{"compound": "Y3Fe2B2N3", "space_group": "I4/mmm", "method": "PET-OMat-S (machine-learned potential)", "enthalpy of formation [eV/atom]": -1.21}
{"compound": "Au3AgSn3", "space_group": "R-3, no. 148", "method": "PET-OMat-S (machine-learned potential)", "bulk elastic modulus [GPa]": 52}